Computed values

zincblende InP [F-43m], Si-vacancy pair (Si_In–V_P), lowest-energy configuration for each charge state | HSE06 (remark: the pair may not be bound; a charge isn't stable at this strain) | Fermi level above E_V at which the stable charge state changes between +2 and +1, for a hydrostatic volume change of +1.5% 0.791 eV | thermodynamic transition level +2/+1 above the valence band edge for +2% biaxial strain on (001), in the most stable defect orientation 0.656 eV